an interstitial N2 molecule in amorphous Ga-Zn oxide (Ga:Zn = 5:1), charge 0, as an N2 molecule, with N bonded to no metal, and N bonded to no metal / r²SCAN (remark: a learned potential made the glass) / d_N–N: 1.094 angstrom / highest defect-mode frequency in the harmonic, fixed-host approximation: 2393 cm-1 / mean Bader charge on those nitrogen atoms: -0.03 e
Ti(N(CH3)2)2(CH3)Cl adsorbed on Al-terminated γ-TiAl(110) / RPBE//rev-vdW-DF2 (remark: the same calculation in rev-vdW-DF2 missed its lab check) / formation energy referenced to solid Ti and gas-phase CH4, NH3, HCl and H2: 2.81 eV
wet-etch step in which aqueous OH⁻ breaks the Si-O bond of the SiO2 cluster model Si(OH)F2-OSiH3, plus 3 explicit H2O, etchant conc. 1 M, proceeding associatively / ωB97M-V/C-PCM//B3LYP-D4 (remark: this method missed its lab check; the change with temperature is unreliable) / log10 of the Eyring rate constant per bond (s⁻¹) at 80 °C and 1 M etchant: 4.4
amorphous In-Ga-Zn oxide (In:Ga:Zn = 1:1:2), O atom (bonded to 1 In and 3 Zn; 2.90 Å from the defect) at an O vacancy (charge 0; the missing O was bonded to 1 Ga and 3 Zn; nearest metals Ga at 1.4 Å, Zn at 1.7 Å, Zn at 2.0 Å, Zn at 2.2 Å and In at 2.9 Å) / LAK on r2SCAN geometries (remark: such values missed their lab check; a learned potential made the glass) / ¹⁷O C_Q: -1.39 MHz
amorphous indium gallium zinc oxide with an atomic ratio of In:Ga:Zn = 2:3:1, O atom (bonded to 2 In and 1 Ga; 3.06 Å from the defect) at an O vacancy holding one H (charge -1; as H on metal; the missing O was bonded to 2 In and 1 Ga; nearest metals Ga at 1.8 Å, In at 2.2 Å, In at 2.2 Å, Ga at 3.4 Å and In at 3.5 Å) / HSE06 on r2SCAN geometries (remark: such values missed their lab check; a learned potential made the glass; it may ionize in a larger cell; metals trap two of the electrons, and in HSE06 such forms are almost never as stable as charge +1; includes a lasting rearrangement of the glass) / ¹⁷O C_Q: 4.30 MHz
amorphous indium gallium zinc oxide with an atomic ratio of In:Ga:Zn = 1:3:2, O atom (bonded to 2 In and 1 Zn at 1.92 to 2.11 Å), quenched structure 5, no defects / LAK on r2SCAN geometries (remark: such values missed their lab check; a learned potential made the glass) / ¹⁷O C_Q: 4.92 MHz
β-Ga2O3 (C2/m) with Zr on 4.17% of the Ga sites (1.6×10²¹ cm⁻³), periodic array of neutral dopants, site beside 6 O, at the undoped r2SCAN lattice, site symmetry m, no spin-orbit coupling / HSE06 on r2SCAN geometries (remark: this method missed its lab check) / optical (conductivity) effective mass of electrons in the a direction (undoped host, RBA, same carrier density): 0.482 m_e / rigid-band electron optical mass along [010] of the dopant-free host at the same carrier concentration: 0.460 m_e / optical mass m*_opt normal to the ab plane (undoped host, rigid bands, same electron concentration): 0.457 m_e
Ta-for-Al substitution at the Σ5 (310)[001] symmetric tilt grain boundary in NiAl of CsCl type, most stable site, solute coverage of 1 atom per 0.78 nm² / r²SCAN / closest Ta-Ni separation at the solute atom: 2.47 angstrom / closest Ta-Al separation at the solute atom: 2.87 angstrom / Voronoi atomic volume of segregated Ta: 13.3 Å³
half-Heusler ZnNiSb / TASK (remark: not checked against measurements) / areal ballistic conductance for transport normal to the (001) plane: 0.751 ×10¹⁵ S/m² / areal ballistic conductance for transport normal to the (110) plane: 0.739 ×10¹⁵ S/m² / areal ballistic conductance for transport normal to the (111) plane: 0.782 ×10¹⁵ S/m² / direction-averaged specific Sharvin conductance: 0.759 ×10¹⁵ S/m²
elementary step SiF3I* + * → SiF2I* + F* on Mo3Si(110) with Si termination / harmonic transition-state theory on rev-vdW-DF2 (remark: this method missed its lab check on barriers; DFT didn't follow the whole path) / log10 of the rate constant of the forward reaction in s⁻¹ at 200 °C: 3.2 / log10 of the rate constant of the forward reaction in s⁻¹ at 300 °C: 4.7 / log10 of the rate constant of the forward reaction in s⁻¹ at 400 °C: 5.8 / 300 °C reverse rate constant per site at unit coverages, log10(k/s⁻¹): -3.7 / reactive sticking coefficient at 300 °C (log10): -7.5
α-cristobalite SiO2(101) surface with 4.9 single silanol groups per nm², band of the O-H stretch of weakly hydrogen-bonded OH bonded to Si (2 modes per cell) at the reacting site after the step O-H* + SiPh(OMe)3 → O-SiPh(OMe)2* + MeOH, supercell cross-section 1.6 nm² / r2SCAN+rVV10 (remark: such values missed their lab check in r2SCAN+rVV10; the product may have lower forms) / intensity-weighted band centre (harmonic): 3737 cm-1 / harmonic freq. (deuterated, H → D): 2722 cm-1
the gas-phase dissociative ionization e⁻ + NHBr → NH⁺ + Br + 2 e⁻ / r2SCAN-D4//ωB97X-D3(BJ) (remark: not checked against measurements; a ground state's spin is unsure) / thermodynamic threshold energy at 0 K: 15.93 eV